First-principles data

Co5B2 (#65) by rVV10 (remark: doubtful: it relaxed to a cell whose proportions differ from the given one's by over 8%) → E_f -0.06 eV per atom
Ca2Au4GaGe3 (#115) by MACE-MPA-0 (machine-learned potential) → E_f -0.48 eV per atom
Ti3VC2P2 (P-6m2), P-6m2 order with 15% unlike pairs by r²SCAN → E_f -1.08 eV per atom
C12H8AuN5O3 (#5) by r²SCAN+rVV10 (remark: doubtful: it includes the strain energy of another functional's geometry) → E_f 0.01 eV per atom
ordered Ca2PBr0.5Cl0.5 (#82) by GGA-PBEsol → E_f -1.34 eV per atom
Ti2ZrSe5Te (#156) by MACE-MPA-0 (machine-learned potential) (remark: doubtful: it includes the strain energy of another functional's geometry) → E_f -1.11 eV per atom
Fe2CoMn3Ni2 (R3m) by r²SCAN (remark: doubtful) → E_f 0.10 eV per atom
Al4N2AsSb (#115) by MS-B86bl → E_f -0.40 eV per atom
ScCa2TaO6 (#225) by MACE-MPA-0 (machine-learned potential) → E_f -3.24 eV per atom
LaPdAl (#187) by PET-OMAD-S (machine-learned potential) (remark: doubtful: it relaxed to a cell whose proportions differ from the given one's by over 8%) → E_f -0.72 eV per atom
GaCoF6 (#148) by rMS-RPBEl (remark: doubtful: it includes the strain energy of another functional's geometry) → E_f -1.97 eV per atom
Nb5Au3 (#123) by LDA (remark: doubtful: it includes the strain energy of another functional's geometry) → E_f -0.15 eV per atom